Calculated properties

monoclinic Ca3Cd4ZnO8 in C2/m by r²SCAN → mean Bader basin volume (Ca) 11.0 Å³, mean Bader basin volume (Cd) 14.3 Å³, mean Bader basin volume (Zn) 10.3 Å³, mean Bader basin volume (O) 13.2 Å³
monoclinic Np(SO4)2 in C2/m by r2SCAN+U → mean Bader basin volume (Np) 16.7 Å³, mean Bader basin volume (S) 3.3 Å³, mean Bader basin volume (O) 13.3 Å³
monoclinic Pb3GeBr6Cl2 in C2/m by r2SCAN+rVV10 → mean Bader basin volume (Pb) 25.0 Å³, mean Bader basin volume (Ge) 17.8 Å³, mean Bader basin volume (Br) 38.6 Å³, mean Bader basin volume (Cl) 34.7 Å³
orthorhombic Ca2Pd5Si3 in Ibam by r²SCAN → mean Bader basin volume (Ca) 13.4 Å³, mean Bader basin volume (Pd) 21.8 Å³, mean Bader basin volume (Si) 14.7 Å³
orthorhombic UP2S7 in Fddd by r2SCAN+rVV10 → mean Bader basin volume (U) 18.9 Å³, mean Bader basin volume (P) 10.0 Å³, mean Bader basin volume (S) 28.5 Å³
cubic MgSiF6 in Fm-3m by r²SCAN → mean Bader basin volume (Mg) 4.5 Å³, mean Bader basin volume (Si) 2.3 Å³, mean Bader basin volume (F) 14.3 Å³
KRuIrO6 in P312 by r²SCAN → mean Bader basin volume (K) 20.7 Å³, mean Bader basin volume (Ru) 10.0 Å³, mean Bader basin volume (Ir) 11.1 Å³, mean Bader basin volume (O) 15.2 Å³
CaSnO3 in R-3 by r²SCAN → mean Bader basin volume (Ca) 11.9 Å³, mean Bader basin volume (Sn) 10.3 Å³, mean Bader basin volume (O) 14.9 Å³
tetragonal ordered Hf2In2.5Al0.5 in P4/m by r²SCAN → mean Bader basin volume (Hf) 18.4 Å³, mean Bader basin volume (In) 23.6 Å³, mean Bader basin volume (Al) 18.2 Å³
orthorhombic Fr2CoF5 in Pmmm by r2SCAN+U → mean Bader basin volume (Fr) 38.3 Å³, mean Bader basin volume (Co) 7.3 Å³, mean Bader basin volume (F) 15.3 Å³
orthorhombic La3AsSe6 in Cmc21 by r2SCAN+rVV10 → mean Bader basin volume (La) 22.4 Å³, mean Bader basin volume (As) 23.5 Å³, mean Bader basin volume (Se) 35.2 Å³
trigonal MgIr2O6 in P321 by r²SCAN → mean Bader basin volume (Mg) 4.2 Å³, mean Bader basin volume (Ir) 11.4 Å³, mean Bader basin volume (O) 10.8 Å³
trigonal KCuHgF6 in P312 by r²SCAN → mean Bader basin volume (K) 20.7 Å³, mean Bader basin volume (Cu) 7.0 Å³, mean Bader basin volume (Hg) 19.5 Å³, mean Bader basin volume (F) 16.1 Å³
monoclinic LaCeY2N4 in P2/m by r²SCAN → mean Bader basin volume (La) 18.8 Å³, mean Bader basin volume (Ce) 17.9 Å³, mean Bader basin volume (Y) 13.6 Å³, mean Bader basin volume (N) 16.1 Å³
monoclinic Cs2AcPuS4 in P2/m by r2SCAN+rVV10 → mean Bader basin volume (Cs) 37.9 Å³, mean Bader basin volume (Ac) 25.0 Å³, mean Bader basin volume (Pu) 21.6 Å³, mean Bader basin volume (S) 34.3 Å³
monoclinic SrY5Bi6 in C2/m by r2SCAN+rVV10 → mean Bader basin volume (Sr) 19.7 Å³, mean Bader basin volume (Y) 17.8 Å³, mean Bader basin volume (Bi) 46.4 Å³
orthorhombic Ir3Ge2 in Cmcm by r²SCAN → mean Bader basin volume (Ir) 17.3 Å³, mean Bader basin volume (Ge) 11.3 Å³
monoclinic C6H11NO in C2/c by r2SCAN+rVV10 → mean Bader basin volume (C) 7.8 Å³, mean Bader basin volume (H) 6.4 Å³, mean Bader basin volume (O) 17.2 Å³, mean Bader basin volume (N) 13.6 Å³
orthorhombic Rh5Al2Si in Pbam by r²SCAN → mean Bader basin volume (Rh) 17.4 Å³, mean Bader basin volume (Al) 5.0 Å³, mean Bader basin volume (Si) 9.2 Å³
tetragonal Nb3Mo2 in I4/mmm by r²SCAN → mean Bader basin volume (Nb) 15.9 Å³, mean Bader basin volume (Mo) 18.4 Å³
Rb3Ba2NpTe6 in C2/m by r2SCAN+rVV10 → mean Bader basin volume (Rb) 31.1 Å³, mean Bader basin volume (Ba) 29.7 Å³, mean Bader basin volume (Np) 22.5 Å³, mean Bader basin volume (Te) 55.6 Å³
Ta2CTe2 in R-3m by r2SCAN+rVV10 → mean Bader basin volume (Ta) 12.9 Å³, mean Bader basin volume (C) 12.5 Å³, mean Bader basin volume (Te) 31.2 Å³
hexagonal Zr5Pb3As in P63/mcm by r²SCAN → mean Bader basin volume (Zr) 17.1 Å³, mean Bader basin volume (Pb) 30.7 Å³, mean Bader basin volume (As) 22.6 Å³
trigonal LaMgIr2Ge2 in P-3m1 by r²SCAN → mean Bader basin volume (La) 21.7 Å³, mean Bader basin volume (Mg) 5.3 Å³, mean Bader basin volume (Ir) 25.9 Å³, mean Bader basin volume (Ge) 17.7 Å³
CsAcCdTe3 in Cmcm by r2SCAN+rVV10 → mean Bader basin volume (Cs) 40.6 Å³, mean Bader basin volume (Cd) 23.6 Å³, mean Bader basin volume (Ac) 27.1 Å³, mean Bader basin volume (Te) 52.0 Å³
rhombohedral Ag2Ta4O11 in R-3c by r²SCAN → mean Bader basin volume (Ag) 18.9 Å³, mean Bader basin volume (Ta) 8.8 Å³, mean Bader basin volume (O) 12.1 Å³
orthorhombic LiMgN by r²SCAN → mean Bader basin volume (Li) 3.0 Å³, mean Bader basin volume (Mg) 5.3 Å³, mean Bader basin volume (N) 22.6 Å³
CeEuNi2Sn4 in Amm2 by r²SCAN → mean Bader basin volume (Ce) 23.2 Å³, mean Bader basin volume (Eu) 21.1 Å³, mean Bader basin volume (Ni) 16.8 Å³, mean Bader basin volume (Sn) 27.0 Å³
orthorhombic RbTl2CdCl5 in Immm by r2SCAN+rVV10 → mean Bader basin volume (Rb) 30.5 Å³, mean Bader basin volume (Tl) 32.4 Å³, mean Bader basin volume (Cd) 15.0 Å³, mean Bader basin volume (Cl) 31.7 Å³
La4CoInBi in Cmcm by r²SCAN → mean Bader basin volume (La) 26.6 Å³, mean Bader basin volume (Co) 20.6 Å³, mean Bader basin volume (In) 48.4 Å³, mean Bader basin volume (Bi) 49.8 Å³
monoclinic La2MoN4 in P21/c by r²SCAN → mean Bader basin volume (La) 19.4 Å³, mean Bader basin volume (Mo) 11.5 Å³, mean Bader basin volume (N) 15.6 Å³
monoclinic Li2CuCo(PO4)2 in P21/m by r2SCAN+U → mean Bader basin volume (Li) 3.1 Å³, mean Bader basin volume (Cu) 9.4 Å³, mean Bader basin volume (Co) 9.6 Å³, mean Bader basin volume (P) 2.8 Å³, mean Bader basin volume (O) 13.8 Å³